Calculated properties

Q: What does r²SCAN on r²SCAN+rVV10 geometries give for one N2 molecule in La₂Si₂O₇ in non-crystalline form (at one cell's bottleneck, in a ring of 2 La, 3 Si and 5 O atoms, centred 0.7 Å from the nearest atom of the undisturbed glass, closest contact N to O 2.47 Å) (remark: not checked against measurements; a learned potential made the glass; bonds of the glass change; a lower site may be missing)?
A: The diffusion barrier (highest point on the lowest-barrier path through the glass, relative to the lowest-energy site) is 2.26 eV.